DFT results

1. heterostructure of SiO2 on 4H-SiC with (1-100) substrate orientation, O atom (bonded to 3 Si at 1.75 to 1.80 Å; 4.4 Å from the defect's centre; 2.8 Å into the amorphous SiO2 from the interface) at an O vacancy (charge +2; 5.4 Å into the amorphous SiO2 from the interface) in a stack: HSE06 (remark: one small model of the interface) ground-state IAO charge of O -0.83 e
2. Al2O3/In0.5Ga0.5As(001) stack (As-terminated substrate), added O atom (bonded to 1 As at 1.79 Å and 1 In at 2.08 Å with an angle of 125°; 1.5 Å into the In0.5Ga0.5As from the interface) at an As dangling bond (backed by one As, one Ga and one In) with O in place of the As (charge 0; 1.5 Å into the In0.5Ga0.5As from the interface) in a stack: HSE06 (remark: one small model of the interface; the alloy is an ordered stand-in) ground-state IAO charge of O -0.84 e
3. Al2O3 on Ga-terminated GaSb(001), O atom (bonded to 3 Al at 1.77 to 1.93 Å; 4.6 Å into the amorphous Al2O3 from the interface) in a stack: HSE06 (remark: one small model of the interface) ground-state IAO charge of O -0.90 e
4. HfO2/SiO2 gate stack on Si(110), O atom (bonded to 1 H at 0.97 Å and 3 Hf at 2.19 to 2.37 Å; bonded to the added H; 1.1 Å into the amorphous HfO2 from the SiO2/HfO2 interface nearest the channel's lower face) at interstitial H (charge +1; 1.2 Å into the amorphous HfO2 from the SiO2/HfO2 interface nearest the channel's lower face) in a stack: HSE06 (remark: one small model of the interface) ground-state IAO charge of O -0.78 e
5. amorphous Hf0.5Zr0.5O2 film on amorphous SiO2, O atom (bonded to 2 Hf at 2.04 to 2.21 Å and 1 Zr at 2.06 Å; 5.1 Å from the defect's centre; 2.8 Å into the amorphous Hf0.5Zr0.5O2 from the interface) at an O vacancy (charge -2; 5.6 Å into the amorphous Hf0.5Zr0.5O2 from the interface) in a stack: HSE06 (remark: one small model of the interface; includes a wider rearrangement of the stack) ground-state IAO charge of O -0.80 e
6. (110)Si/SiO2 structure, O atom (bonded to 1 P at 1.61 Å and 1 Si at 1.63 Å with an angle of 153°; bonded to the added P; 1.8 Å into the amorphous SiO2 from the interface) at a Si dangling bond (backed by two O and one Si) with P in place of the Si (charge 0; 1.5 Å into the amorphous SiO2 from the interface) in a stack: HSE06 (remark: one small model of the interface) ground-state IAO charge of O -0.87 e